First-principles data

Formula & Symmetry & Method & Result \\
\hline
LaCuSnS3 & Pnma, no. 62 & r2SCAN meta-GGA & principal EFG component Vzz at the La site -6.29 ×10²¹ V/m²; η of the EFG at La 0.92; La quadrupolar coupling magnitude 31.3 MHz; highest zero-field quadrupole resonance frequency of the La nuclei 6.11 MHz; principal EFG component Vzz at the Cu site -2.02 ×10²¹ V/m²; η of the EFG at Cu 0.06 \\
ScIrGa5 & P4/mmm, no. 123 & r2SCAN meta-GGA & principal EFG component Vzz at the Sc site -1.00 ×10²¹ V/m²; η of the EFG at Sc 0.00; Sc quadrupolar coupling magnitude 5.30 MHz; highest zero-field quadrupole resonance frequency of the Sc nuclei 1.14 MHz \\
Mg2Al3CrS8 & R-3m, no. 166 & r2SCAN meta-GGA & principal EFG component Vzz at the Mg site -0.112 ×10²¹ V/m²; η of the EFG at Mg 0.00; Mg quadrupolar coupling magnitude 0.541 MHz; highest zero-field quadrupole resonance frequency of the Mg nuclei 0.162 MHz; principal EFG component Vzz at the Al site -0.31 ×10²¹ V/m²; η of the EFG at Al 0.02 \\
UHSe & P-6m2, no. 187 & r2SCAN meta-GGA & principal EFG component Vzz at the H site -0.48 ×10²¹ V/m²; η of the EFG at H 0.01; H quadrupolar coupling magnitude 0.033 MHz; highest zero-field quadrupole resonance frequency of the H nuclei 0.025 MHz; principal EFG component Vzz at the Se site 4.29 ×10²¹ V/m²; η of the EFG at Se 0.13 \\